r2SCAN+rVV10//rev-vdW-DF2 predicts that the reaction Al(C2H5)3Br* + ZrBr3* → Al(C2H5)2Br* + Zr(C2H5)Br3* on Al-terminated D023-ZrAl3(110) (remark: the same calculation in rev-vdW-DF2 missed its lab check) has an Ea relative to separately adsorbed reactants of 0.34 eV.
B2GP-PLYP-D3(BJ)//ωB97X-D3(BJ) predicts that the gas-phase dissociative ionization e⁻ + ScH(OiPr)2 → ScH(OiPr)⁺ + OiPr + 2 e⁻ (remark: not checked against measurements) has a thermochemical threshold at 0 K of 11.19 eV.
RPBE + transition-state theory with a kT/h prefactor predicts that a Si dangling bond (backed by two Si and one O) near the interface of HfSiO4 on Si(001) (0.7 Å into the Si from interface 1, the upper (001) face of Si against HfSiO4, total charge 0, reaction: Si-H + HCl → Si-Cl + H2) (remark: one path at one site in one model; the products have a lower arrangement; not checked against measurements) has a decadic logarithm of the ZPVE-corrected rate constant of the reverse reaction in s⁻¹ at 125 °C of -2.8 and a decadic logarithm of the ZPVE-corrected rate constant of the reverse reaction in s⁻¹ at 400 °C of 3.8.
harmonic transition-state theory on optB88-vdW//rev-vdW-DF2 predicts that the reaction Ir(EtCp)* + O* → Ir* + cyclo[C(CH2CH3)(O)CHCHCHCH]* on Ir(100) (remark: the same calculation in rev-vdW-DF2 missed its lab check on barriers; only an estimate, as no saddle converged) has a log10 of the site-normalized forward rate constant in s⁻¹ at unit coverages, 200 °C of -16.0, a log10 of the site-normalized forward rate constant in s⁻¹ at unit coverages, 300 °C of -11.0, a log10 of the site-normalized forward rate constant in s⁻¹ at unit coverages, 400 °C of -7.6 and a log10(k_rev/s⁻¹) at 300 °C, per site at unit coverages of -3.3.
HSE06-D3(BJ) on r2SCAN+rVV10 geometries predicts that one H2 molecule on free-standing monolayer h-BN with a 16-atom hole (four rings, fused as in pyrene) whose 10 rim atoms each carry one H (the relaxed defect's two sides differ, and one is called the upper, in its physisorption well on the upper side) has a calculated Γ-point band gap (122-atom sheet supercell) of 5.76 eV.
transition-state theory on r2SCAN+rVV10 gives the reaction Ga-O-H* + LaCp3 → Ga-O-La(C5H5)2* + CpH (next cycle's ligand exchange; following O-H* + GaMe3 → O-GaMe2* + CH4 and then O-GaMe2* + H2O → O-GaMe(OH)* + CH4 and then O-GaMe(OH)* + H2O → O-Ga(OH)2* + CH4; the grafted Ga is bonded to one O and one OH of the surface) on hydroxylated α-cristobalite SiO2(101) (single silanols, 4.9 OH/nm²) (cell area 1.63 nm²) (remark: this method missed its lab check on barriers; the products lie above the transition state; the reference surface relaxed to a lower form; the starting fragment isn't quite the equation's) a log10 of the rate constant (s⁻¹) for reaction from the adsorbed state at 100 °C of 7.6, a log10 of the rate constant (s⁻¹) for reaction from the adsorbed state at 200 °C of 8.6, a log10 of the rate constant (s⁻¹) for reaction from the adsorbed state at 300 °C of 9.3 and a log10 of the rate constant (s⁻¹) for reaction from the adsorbed state at 400 °C of 9.8.
r2SCAN+rVV10 gives the band of the rock of NH2 bonded to Si (the higher in wavenumber of 2 such; 2 modes per cell) at the reacting site after the step N-H* + MoCl5 → N-MoCl4* + HCl on β-Si3N4(0001) (NH2: 6.0 nm⁻², NH: 6.0 nm⁻²) (1.5 nm² surface cell) (remark: not checked against measurements; other bonds also changed, which the equation doesn't show; the product may have lower forms) an out-of-plane IR intensity per cell of 32 km/mol.
r2SCAN+rVV10 predicts that the band of the bend of NH bonded to two Mo and N (the higher in wavenumber of 2 such; one mode per cell) at the reacting site after the step N2H4 → NHNH2* + H* (N2H4 dissociates at a bond to H) on pristine Mo(110) (1.1 nm² surface cell) (remark: not checked against measurements; the product may have lower forms) has an out-of-plane IR intensity per cell of 0.0 km/mol.
HSE predicts that the Y(Cd) defect in CdTe (charge-state-specific ground-state geometry) (remark: not checked against measurements) has a ΔV_rel (q = +1, EF = EV) of 19.3 Å3, a relaxation volume for q = +1, EF at the CBM of 33.1 Å3, a biaxial strain coefficient of the formation energy ((001) plane, tensile strain positive) in charge state +1, Fermi energy at the valence-band maximum of -34 meV/% and a formation energy strain slope, uniaxial tension ∥ [110], q = +1, EF − E_VBM = 0 of -17 meV/%.
transition-state theory on rev-vdW-DF2//r2SCAN+rVV10 gives the etch step (*NH)(*O)SiF2 + HF(g) → (*O)SiF3···*NH2 (HF adding across the Si-N back bond, with a neighbouring group of the surface as the proton's relay; once the site has reacted with 1 HF) on amorphous Si2N2O surface with 1.7 NH2/nm², 3.4 OH/nm² and 3.4 NH/nm² (Si site with initial bond lengths Si–F 1.58 and 1.60 Å, Si–O 1.62 Å, Si–N 1.68 Å, 1.18 nm² cell) (remark: r2SCAN+rVV10 missed its lab check on barriers; a higher saddle may lie on the way; its edge-sharing tetrahedra may be unusually reactive; one patch of a glass that a learned potential made; one site of one small amorphous model; the surface is metastable, as it has a lower form) a log10 of the forward rate per vacant site (s⁻¹) from the gas at a reactant partial pressure of 1 Torr and 250 °C of -0.7, a log10 of the forward rate per vacant site (s⁻¹) from the gas at a reactant partial pressure of 1 Torr and 600 °C of 0.2, a log10 of the rate constant in s⁻¹ for reaction from the adsorbed state at 25 °C of -8.6, a log10 of the rate constant in s⁻¹ for reaction from the adsorbed state at 250 °C of 0.3 and a log10 of the rate constant in s⁻¹ for reaction from the adsorbed state at 600 °C of 4.9.
HSE predicts that the As(Ga)–Te(As) pair in GaAs (charge 0, spin 1/2, about C3v symmetry, nucleus: As with 4 Ga at 2.45 to 2.46 Å, 6.15 Å from the atom with the most spin, mean of 6 alike) (remark: the isotropic part lacks core polarization; in a test radical the isotropic part was over 25% off the all-electron value) has an isotropic part of the ⁷⁵As hyperfine interaction of 44.2 MHz and a ⁷⁵As anisotropic hyperfine constant b (A∥ = a + 2b) of 1.18 MHz.
LAK on r2SCAN geometries gives an In atom (neighbours O at 2.11, 2.12, 2.15, 2.16 and 2.21 Å; nearest metal Ga at 3.00 Å; 5.48 Å from the defect) at an O vacancy holding one H (charge 0; as H on metal; the missing O was bonded to 2 In and 1 Zn; nearest metals In at 1.6 Å, Zn at 2.4 Å, In at 2.4 Å, Ga at 3.0 Å and In at 3.7 Å) in low-density a-InGaZnO4 (ρ = 4.75 g/cm³) (remark: not checked against measurements; a learned potential made the glass; it may ionize in a larger cell; the isotropic part lacks core polarization; this form is never the stable one in HSE06) an isotropic hyperfine constant A_iso of ¹¹⁵In of 155 MHz, a principal hyperfine parameter Aii of ¹¹⁵In (smallest in magnitude) of 151 MHz, a middle eigenvalue of the In-115 hyperfine matrix (ordered by magnitude) of 151 MHz and a ¹¹⁵In hyperfine coupling tensor principal component (largest in magnitude) of 162 MHz.
r²SCAN gives crystalline ZnSe (F-43m) containing 6.25 Na_Zn impurities per hundred Zn sites (1.4×10²¹ cm⁻³) (periodic neutral impurities, r2SCAN lattice of the undoped host, spin-orbit coupling neglected) (remark: not checked against measurements) a ratio of free-hole concentration to dopant concentration of 1.
transition-state theory with Eckart tunneling on PW6B95-D3(BJ)//ωB97X-D3(BJ) predicts that the CrO2Cl + SiH3Cl abstraction channel of the gas-phase CrO2Cl2 + SiH3 reaction (remark: not checked against measurements; overstated, as the saddle lies below the reactants) has a log10 rate constant (cm3 molecule-1 s-1, 100 °C, high-P limit) of -9.6, a log10 rate constant (cm3 molecule-1 s-1, 200 °C, high-P limit) of -10.1, a log10 rate constant (cm3 molecule-1 s-1, 300 °C, high-P limit) of -10.5 and a log10 rate constant (cm3 molecule-1 s-1, 400 °C, high-P limit) of -10.7.
HSE06 on r2SCAN geometries gives an O atom (bonded to 2 In and 1 Ga at 1.84 to 2.14 Å) in amorphous indium gallium oxide with an atomic In:Ga ratio of 1:1 (non-defective cell, melt-quench realization 7) (remark: such values missed their lab check; a learned potential made the glass) a ¹⁷O QCC (C_Q) of 5.60 MHz.
HSE predicts that the B(Ga)–Mn(Ga) pair in GaN (charge +1, spin 3/2, about C1 symmetry, nucleus: B with 4 N at 1.65 to 1.67 Å, part of the defect, 3.15 Å from the atom with the most spin) (remark: in a test radical the isotropic part was over 25% off the all-electron value) has a ¹¹B Fermi contact term A_iso of 5.21 MHz and an axial part b of the boron-11 hyperfine tensor (where A∥ = a + 2b) of 1.01 MHz.
ωB97M-V/SMD//B3LYP-D4 predicts that the second transition state in the aqueous cleavage of the Si-O bond of SiF3-OSi(OH)3 (a cluster model of SiO2) by HF2⁻ (6 further explicit waters, etchant at 1 mol/L, associative path; at this point: Si-F forms and H transfer) has a Wiberg bond index of the Si–O bond to the leaving group of 0.64, an IAO-derived charge of the silicon center of 2.03 e, a charge of the departing O atom in the intrinsic atomic orbital basis of -1.03 e and a bond order (Wiberg) of the nascent Si–F bond of 0.09.
r2SCAN ΔSCF gives an In atom (with a share of the trapped electrons; neighbours O at 2.12, 2.16, 2.29 and 2.34 Å; nearest metal In at 3.02 Å; 2.07 Å from the defect) at an O vacancy holding one H (charge -1; as H on metal; the missing O was bonded to 2 In and 1 Ga; nearest metals In at 2.0 Å, In at 2.1 Å, Ga at 2.1 Å, Zn at 2.7 Å and Zn at 3.2 Å) in amorphous In-Ga-Zn-O (In:Ga:Zn = 2:1:1) (remark: not checked against measurements; a learned potential made the glass; it may ionize in a larger cell; metals trap two of the electrons, and in HSE06 such forms are almost never as stable as charge +1; without the cell's charged background, about 0.2 eV higher per unit of positive charge) an In 3d core-level binding energy shift relative to the In average in the defect-free film of -0.80 eV.
binary-encounter-Bethe (BEB) theory on G0W0 levels//ωB97X-D3(BJ) gives gaseous SiMe(vinyl) (name: methyl(vinyl)silicon) (remark: this method missed its lab check) a σ_max (total electron-impact ionization) of 12.5 Å².
HSE gives Se on P's site next to a vacancy of In in zinc-blende InP (space group F-43m) (charge -1, spin 1/2, about Cs symmetry, nucleus: In with 4 P at 2.53 to 2.60 Å, 6.39 Å from the atom with the most spin, mean of 2 alike) (remark: the isotropic part lacks core polarization) a ¹¹⁵In HFC tensor principal value closest to zero of 25.4 MHz, an A(¹¹⁵In) principal value (second largest in magnitude) of 25.8 MHz and a principal ¹¹⁵In hyperfine coupling constant of largest magnitude of 35.7 MHz.
PBEsol on HSE06 geometries gives the B(C)–Mg(C) pair in diamond (C) (charge +1, spin 1, about C3v symmetry, nucleus: Mg with 1 B at 1.87 Å and 11 C at 1.92 to 2.57 Å, part of the defect, 1.92 Å from the atom with the most spin) a ²⁵Mg quadrupolar coupling constant CQ of 1.07 MHz and a net spin within the atom's Voronoi cell of 0.114 electrons.
HSE06-D3//r2SCAN+rVV10 predicts that Ru(EtCp)2 adsorbed on bare monoclinic HfO2(001) (non-dissociative adsorption, θ = 0.95 nm⁻²) (remark: not checked against measurements; partly dissociated, with a bond stretched by over 18%; the surface is metastable, as it has a lower form; a bond of the surface opens) has an E_slab+ads − E_slab − E_ads,free of -1.56 eV.
HSE gives an O vacancy near the a-Al2O3/ZnO(11-20) interface (within amorphous Al2O3 at 5.3 Å from interface 1, bonded neighbors of site: 3 Al, EF − EV(ZnO) = 0, vs. molecular O2) (remark: one site in one model; includes a wider rearrangement of the stack; not converged with the cell's size; a lower structure may be missing; not checked against measurements) an E_form(q = +2) of -1.02 eV.
r²SCAN gives an O atom (bonded to 4 Zn; 3.85 Å from the defect) at an O vacancy (charge +2; the missing O was bonded to 1 Ga and 2 Zn; nearest metals Zn at 2.0 Å, Zn at 2.7 Å, Ga at 2.7 Å, Zn at 2.8 Å and Zn at 3.0 Å) in amorphous gallium zinc oxide with an atomic Ga:Zn ratio of 1:5 (remark: not checked against measurements; a learned potential made the glass; includes a lasting rearrangement of the glass; without the cell's charged background, about 0.2 eV higher per unit of positive charge; with the core hole its sign may differ) an initial-state ΔBE(O 1s) vs. the O mean in the defect-free film of 0.18 eV and an initial-state chemical shift of the O 1s XPS binding energy from the same atom's defect-free value of 0.07 eV.